DFT results

amorphous indium zinc oxide (In:Zn = 1:3 in atomic ratio) with interstitial hydrogen, S5 (153-atom structural model) by HISS (remark: a learned potential made the glass; the activation energy is too high, to judge by measurements) → effective long-range hopping barrier with the deepest site as energy zero, charge +1 1.46 eV
O-site vacancy in 1:5 In:Ga amorphous oxide (cation atomic ratio), S5 (180-atom structural model) by HSE06 (remark: a learned potential made the glass; not checked against measurements) → effective long-range hopping barrier with the deepest site as energy zero, charge +2 1.58 eV
interstitial H in a non-crystalline In-Ga-Zn mixed oxide (In:Ga:Zn = 2:1:1 by moles of metal), S2 (171-atom structural model) by DD-PBE0 (remark: a learned potential made the glass; the activation energy is too high, to judge by measurements) → effective long-range hopping barrier with the deepest site as energy zero, charge +1 1.23 eV
hydrogen interstitial (H_i) in amorphous Ga₂O₃, mean over samples by HISS (remark: a learned potential made the glass; the activation energy is too high, to judge by measurements) → effective long-range hopping barrier with the deepest site as energy zero, charge +1 1.53 eV
oxygen vacancy in low-density amorphous InGaZnO₄ (4.75 g/cm³), S5 (168-atom structural model) by HSE06 (relaxed in HSE06) (remark: a learned potential made the glass; not checked against measurements; corrected for the glass's own relaxation) → effective long-range hopping barrier with the deepest site as energy zero, charge +2 1.47 eV
O-site vacancy in amorphous quaternary In–Ga–Zn–O, In:Ga:Zn = 1:2:1, mean over samples by DD-PBE0 (remark: a learned potential made the glass; not checked against measurements) → effective long-range hopping barrier with the deepest site as energy zero, charge +2 1.59 eV
amorphous indium gallium oxide (In:Ga = 1:2 in atomic ratio) with interstitial hydrogen, S6 (180-atom structural model) by HISS (remark: a learned potential made the glass; the activation energy is too high, to judge by measurements) → effective long-range hopping barrier with the deepest site as energy zero, charge +1 1.24 eV
amorphous gallium zinc oxide (Ga:Zn = 1:5 in atomic ratio) with interstitial hydrogen, S4 (150-atom structural model) by HISS (remark: a learned potential made the glass; the activation energy is too high, to judge by measurements) → effective long-range hopping barrier with the deepest site as energy zero, charge +1 1.09 eV
amorphous indium gallium oxide (In:Ga = 3:1 in atomic ratio) with interstitial hydrogen, S8 (180-atom structural model) by HSE06 (remark: a learned potential made the glass; the activation energy is too high, to judge by measurements) → effective long-range hopping barrier with the deepest site as energy zero, charge +1 1.48 eV
interstitial H in a non-crystalline In-Ga-Zn mixed oxide (In:Ga:Zn = 1:4:1 by moles of metal), S2 (174-atom structural model) by HISS (remark: a learned potential made the glass; the activation energy is too high, to judge by measurements) → effective long-range hopping barrier with the deepest site as energy zero, charge +1 1.65 eV
O-site vacancy in 2:1 Ga:Zn amorphous oxide (cation atomic ratio), mean over samples by DD-PBE0 (remark: a learned potential made the glass; not checked against measurements) → effective long-range hopping barrier with the deepest site as energy zero, charge +2 1.70 eV
interstitial H in amorphous In-Ga-Zn oxide (In:Ga:Zn = 3:1:2), 168-atom sample no. 1 by DD-PBE0 (remark: a learned potential made the glass; the activation energy is too high, to judge by measurements) → effective long-range hopping barrier with the deepest site as energy zero, charge +1 1.08 eV